Simulation summary

FeNi12As3 (No. 123) by r²SCAN → unscreened plasma frequency 3.82 eV, root-mean-square Fermi velocity 2.75 ×10⁵ m/s, ρ·λ 12.1 ×10⁻¹⁶ Ω m², lowest plasma frequency ωp 3.18 eV, Drude plasma energy (maximum over directions) 4.11 eV, product of bulk resistivity and mean free path (ρ0λ) along the optimal axis 10.6 ×10⁻¹⁶ Ω m²
BaAg4Al (No. 187) by r²SCAN → unscreened plasma frequency 5.25 eV, root-mean-square Fermi velocity 6.89 ×10⁵ m/s, ρ·λ 14.6 ×10⁻¹⁶ Ω m², lowest plasma frequency ωp 4.06 eV, Drude plasma energy (maximum over directions) 7.04 eV, product of bulk resistivity and mean free path (ρ0λ) along the optimal axis 8.45 ×10⁻¹⁶ Ω m²
YPt7P2 (I4/mmm) by r²SCAN → unscreened plasma frequency 4.20 eV, root-mean-square Fermi velocity 5.74 ×10⁵ m/s, ρ·λ 19.8 ×10⁻¹⁶ Ω m², lowest plasma frequency ωp 4.16 eV, Drude plasma energy (maximum over directions) 4.28 eV, product of bulk resistivity and mean free path (ρ0λ) along the optimal axis 19.3 ×10⁻¹⁶ Ω m²
ScCu2As2 (No. 164) by r²SCAN → unscreened plasma frequency 4.80 eV, root-mean-square Fermi velocity 6.16 ×10⁵ m/s, ρ·λ 13.7 ×10⁻¹⁶ Ω m², lowest plasma frequency ωp 4.72 eV, Drude plasma energy (maximum over directions) 4.84 eV, product of bulk resistivity and mean free path (ρ0λ) along the optimal axis 13.4 ×10⁻¹⁶ Ω m²
YAu2Te3 (C2/m) by r2SCAN+rVV10 → unscreened plasma frequency 2.23 eV, root-mean-square Fermi velocity 3.68 ×10⁵ m/s, ρ·λ 38.0 ×10⁻¹⁶ Ω m², lowest plasma frequency ωp 1.48 eV, Drude plasma energy (maximum over directions) 3.10 eV, product of bulk resistivity and mean free path (ρ0λ) along the optimal axis 19.5 ×10⁻¹⁶ Ω m²
FePd7Cu4 (P-3m1) by r²SCAN → unscreened plasma frequency 2.87 eV, root-mean-square Fermi velocity 2.97 ×10⁵ m/s, ρ·λ 20.7 ×10⁻¹⁶ Ω m², lowest plasma frequency ωp 2.36 eV, Drude plasma energy (maximum over directions) 3.09 eV, product of bulk resistivity and mean free path (ρ0λ) along the optimal axis 18.2 ×10⁻¹⁶ Ω m²
CaNiIn (No. 62) by r²SCAN → unscreened plasma frequency 3.89 eV, root-mean-square Fermi velocity 4.71 ×10⁵ m/s, ρ·λ 16.1 ×10⁻¹⁶ Ω m², lowest plasma frequency ωp 3.03 eV, Drude plasma energy (maximum over directions) 4.82 eV, product of bulk resistivity and mean free path (ρ0λ) along the optimal axis 10.5 ×10⁻¹⁶ Ω m²
ScNi2Pd (No. 123) by r²SCAN → unscreened plasma frequency 4.19 eV, root-mean-square Fermi velocity 3.29 ×10⁵ m/s, ρ·λ 11.9 ×10⁻¹⁶ Ω m², lowest plasma frequency ωp 4.18 eV, Drude plasma energy (maximum over directions) 4.21 eV, product of bulk resistivity and mean free path (ρ0λ) along the optimal axis 11.5 ×10⁻¹⁶ Ω m²
MgIrGa4 (No. 51) by r²SCAN → unscreened plasma frequency 4.05 eV, root-mean-square Fermi velocity 7.86 ×10⁵ m/s, ρ·λ 24.7 ×10⁻¹⁶ Ω m², lowest plasma frequency ωp 3.44 eV, Drude plasma energy (maximum over directions) 4.85 eV, product of bulk resistivity and mean free path (ρ0λ) along the optimal axis 17.0 ×10⁻¹⁶ Ω m²
Ba2Sr3Al5Sn (No. 187) by r²SCAN → unscreened plasma frequency 2.38 eV, root-mean-square Fermi velocity 4.13 ×10⁵ m/s, ρ·λ 39.9 ×10⁻¹⁶ Ω m², lowest plasma frequency ωp 2.33 eV, Drude plasma energy (maximum over directions) 2.49 eV, product of bulk resistivity and mean free path (ρ0λ) along the optimal axis 35.7 ×10⁻¹⁶ Ω m²
Co3InN (Pm-3m) by r²SCAN → unscreened plasma frequency 2.83 eV, root-mean-square Fermi velocity 3.34 ×10⁵ m/s, ρ·λ 22.4 ×10⁻¹⁶ Ω m², degree of spin polarization of the current 23 %
Hf6NiSi2 (No. 189) by r²SCAN → unscreened plasma frequency 3.71 eV, root-mean-square Fermi velocity 3.78 ×10⁵ m/s, ρ·λ 13.9 ×10⁻¹⁶ Ω m², lowest plasma frequency ωp 2.17 eV, Drude plasma energy (maximum over directions) 5.65 eV, product of bulk resistivity and mean free path (ρ0λ) along the optimal axis 6.09 ×10⁻¹⁶ Ω m²